Calculated properties

formula & space group & functional & remark & result \\
\hline
Y4Rh2Zn5 & P2/m & r2SCAN & - & absorption cross section per particle volume (C$_{abs}$/V) for a small sphere immersed in water, 400 to 700 nm 23 μm²/μm³; absorption cross section per particle volume (C$_{abs}$/V) for a small sphere immersed in water, 700 to 1350 nm 5.0 μm²/μm³ \\
Sr$_{2}$PdAuAl$_{4}$ & Amm2, orthorhombic & r2SCAN & - & ε$_{2}$^inter(0.5 eV) 53; ε$_{2}$^inter(0.75 eV) 42; ε$_{2}$^inter(1 eV) 25; ε$_{2}$^inter(1.25 eV) 18; ε$_{2}$^inter(1.5 eV) 15; ε$_{2}$^inter(2 eV) 10 \\
Fe$_{4}$Rh$_{4}$Pt$_{5}$ & I4/m, tetragonal & r2SCAN & - & electron occupation of the 3d subshell per iron atom 6.4; occupied Fe 3d band center relative to the Fermi level -3.71 eV; electron occupation of the 4d subshell per rhodium atom 8.3; occupied Rh 4d band center relative to the Fermi level -2.62 eV; electron occupation of the 5d subshell per platinum atom 9.0; occupied Pt 5d band center relative to the Fermi level -3.74 eV \\
Ra2UHfO6 & Fm-3m & r²SCAN+U & - & m*$_{DOS}$ (electrons) 6.1 m_0; effective density of states at the conduction band edge at room temperature 3.8e+20 cm⁻³; energy separation to the next conduction band of the same spin 0.00 eV; m$_{h}$ 6.1 m_0; hole density-of-states effective mass 5.5 m_0; VB effective density of states at room temperature 3.3e+20 cm⁻³ \\
Ca5Cu2Ag & I4/mcm & r2SCAN & metallic, and in good metals electrons carry most of the heat & K/G 2.20; longitudinal sound velocity 4.01 km/s; shear-wave speed c$_{s}$ 2.13 km/s; average sound speed v$_{avg}$ 2.38 km/s; Debye temperature θ$_{D}$ 234 K; κ$_{min}$ 0.50 W/mK \\
ScCoNiSn & F$\bar{4}$3m, cubic & HSE06 & - & calculated band gap E$_{g}$ 0.0 eV \\
FrTlO & C2/m & HSE06 & - & calculated band gap E$_{g}$ 1.9 eV \\
K$_{2}$ReCl$_{4}$F$_{2}$ & I4/mmm, tetragonal & r²SCAN+rVV10 & - & hole eff. mass (ab plane) 4.6 m_0; hole effective mass along c 2.4 m_0 \\
TiNi15Ge4 & P4/mmm & r2SCAN & - & average volume per atom 11 A^3/atom \\
AgZr$_{2}$TeO$_{8}$ & C2/m, monoclinic & HSE06 & - & largest unsigned sphere-projected magnetic moment among silver sites 0.53 μB \\
vacancy-ordered double perovskite Cs2WCl6 & Fm-3m & r²SCAN+U+rVV10 & - & C$_{11}$ 20.4 GPa; C$_{12}$ 13.7 GPa; C$_{44}$ 11.0 GPa \\
NiGa$_{2}$Al$_{6}$ & P$\bar{6}$2m, hexagonal & r2SCAN & - & ε$_{1}$ at 633 nm -18; imaginary part of the relative permittivity at 633 nm 45 \\
K$_{2}$Sr$_{2}$PuO$_{6}$ & C2/m, monoclinic & HSE06 & - & calculated E$_{g}$ (direct) 2.71 eV \\
Ti5Ru6In & Immm & r2SCAN & - & d$_{NN}$(Ti–Ru) 2.63 Å; d$_{NN}$(Ru–In) 2.73 Å \\
TaIrSi & Pnma, orthorhombic & r2SCAN & - & ε$_{2}$^inter(0.5 eV) 30; ε$_{2}$^inter(0.75 eV) 22; ε$_{2}$^inter(1 eV) 23; ε$_{2}$^inter(1.25 eV) 25; ε$_{2}$^inter(1.5 eV) 24; ε$_{2}$^inter(2 eV) 26 \\
Y$_{2}$Ta$_{4}$In$_{3}$C$_{3}$ & C2/c, monoclinic & r2SCAN & - & DOS at the Fermi level 0.39 per eV per atom \\
Sr12RhAu6 & R-3 & r2SCAN & - & electron occupation of the 4d subshell per rhodium atom 9.2; occupied Rh 4d band center relative to the Fermi level -1.83 eV; electron occupation of the 5d subshell per gold atom 9.9; occupied Au 5d band center relative to the Fermi level -4.82 eV \\
C13H18N2O4 & P-1 & r²SCAN+rVV10 & - & Bader partial charge averaged over C sites 0.23 e; Bader partial charge averaged over H sites 0.27 e; Bader partial charge averaged over O sites -1.27 e; Bader partial charge averaged over N sites -1.37 e \\
Ca$_{5}$MoN$_{5}$ & Pbcm, orthorhombic & r2SCAN & - & C$_{11}$ 166 GPa; C$_{12}$ 43.5 GPa; C$_{13}$ 56.3 GPa; C$_{22}$ 201 GPa; C$_{23}$ 45.0 GPa; C$_{33}$ 166 GPa \\
Ta$_{4}$Mo$_{3}$Cr & P4/mmm, tetragonal & r2SCAN & - & reflectance at a wavelength of 450 nm 51 %; reflectance at a wavelength of 550 nm 50 %; reflectance at a wavelength of 633 nm 53 %; reflectance at a wavelength of 650 nm 54 % \\
Y$_{2}$Ru$_{3}$Ga$_{5}$ & Ibam, orthorhombic & r2SCAN & - & DOS at the Fermi level 0.57 per eV per atom \\
ZrCuAs$_{2}$ & I4/mmm, tetragonal & r2SCAN & - & CIELAB lightness 79; CIELAB red-green coordinate a* 0.00; CIE b* 3; CIELAB chroma 3 \\
mullite-type GdMn$_{2}$O$_{5}$ & - & r²SCAN+U & - & electron effective mass along the c axis 1.8 m_0; electron effective mass along [100] 20 m_0; electron m* (∥ b) 24 m_0 \\
YPdIn$_{5}$ & P4/mmm, tetragonal & r2SCAN & - & CIELAB lightness 85; CIELAB red-green coordinate a* -1; CIE b* 4; CIELAB chroma 5 \\